First-principles data

Zr2TiPd2Ni2As4 (space group Pm), +1.5% biaxial strain in the (001) plane | GGA-PBEsol | energy relative to the unstrained structure 5.240 meV atom⁻¹ | ⟨σ∥⟩ (tension positive) 3.449 GPa
Ga2NiBa (space group Cmcm, orthorhombic) | EV93 | electronic density of states near the Fermi level (within about 0.2 eV) 0.595 states/eV per atom
Al8Ta2W (space group C2/m, monoclinic) | PET-MAD-S 1.6 (machine-learned potential) | K0 136 GPa
ordered GeSe0.5Te0.5 (space group Pmn21, orthorhombic) | evGW0@PBEsol | calculated energy band gap 0.66 eV